Simulation summary

La2AgZnSb4 (space group No. 115) was studied in DFT (PBE), where its mean density of states in a window of roughly ±0.2 eV centred on E_F equals 0.206 states/eV per atom. Within DFT (LDA), AgSb3 (space group No. 221) (lattice fixed to that of AgBi3) is found to have a mean density of states in a window of roughly ±0.2 eV centred on E_F of 0.795 states/eV per atom. Within rSCAN, PdAuSn8 (space group No. 21) (biaxially strained by -0.75% in the (001) plane) is found to have a mean density of states in a window of roughly ±0.2 eV centred on E_F of 0.364 states/eV per atom. Within DFT (PBE), Mo6NiRh (space group No. 200) (biaxially strained by -1% in the (110) plane) is found to have a mean density of states in a window of roughly ±0.2 eV centred on E_F of 1.226 states/eV per atom, a ΔE vs. the undeformed cell of 3.774 meV atom⁻¹ and an average in-plane stress (tensile positive) of -3.886 GPa. Within revTPSS, Mn2Co3Pt3 (space group No. 115) is found to have a mean density of states in a window of roughly ±0.2 eV centred on E_F of 1.210 states/eV per atom, a degree of spin polarisation around E_F of -21.66 % and a largest atomic spin magnetic moment of 3.562 Bohr magnetons. NbP (niobium phosphide) (space group No. 225) was studied in DFT (PBE) (remark: doubtful), where its mean density of states in a window of roughly ±0.2 eV centred on E_F equals 0.751 states/eV per atom and its Fermi velocity averaged over the Fermi surface equals 6.690 10⁵ m/s. Within DFT (PBE), Au (space group Fm-3m) is found to have a mean density of states in a window of roughly ±0.2 eV centred on E_F of 0.235 states/eV per atom and a Fermi velocity averaged over the Fermi surface of 16.40 10⁵ m/s. Within r²SCAN+rVV10, Ni3Zn3Ge2 (space group No. 25) is found to have a mean density of states in a window of roughly ±0.2 eV centred on E_F of 0.369 states/eV per atom.